First-principles data

formula & symmetry & functional & result \\
\hline
WMnIr2 & I4/mmm & r²SCAN & Drude plasma energy ħΩ_p 4.56 eV; rms Fermi velocity ⟨v_F²⟩^(1/2) 4.21 ×10⁵ m/s; λ × ρ0 10.8 ×10⁻¹⁶ Ω m²; minimum plasma energy ħω_p 3.99 eV; maximum plasma energy ħω_p 4.82 eV; product of resistivity and electron mean free path along the most favourable axis 9.82 ×10⁻¹⁶ Ω m² \\
PtInGa & P-62m & r²SCAN & ρλ along the worst axis 13.9 ×10⁻¹⁶ Ω m² \\
Sr2InSn & P2_1/m & r²SCAN & ε2^inter(3 eV) 11; ε2^inter(5 eV) 5.1 \\
C8H11ClCoN3O5P & C2/m & r2SCAN+rVV10 & atomic volume 10.4 Å^3/atom \\
La4Ir2Ge & I-42d & r²SCAN & reflectivity at 450 nm 53 %; reflectivity at 550 nm 57 %; reflectivity at 633 nm 53 %; reflectivity at 650 nm 53 % \\
Ca5Ag2Cd & I4/mcm & r²SCAN & B0 30 GPa \\
C28H28Cl2Sn2 & P-1 & r2SCAN+rVV10 & shortest C–H bond length 1.08 Å; NN C–C separation 1.39 Å; shortest Sn–C bond length 2.14 Å; shortest Sn–Cl bond length 2.42 Å \\
Ce2UTaN4 & P2/m & r²SCAN & U spin moment magnitude (with SOC) 0.69 Bohr magnetons; net spin magnetisation including spin-orbit coupling 0.59 μB per formula unit \\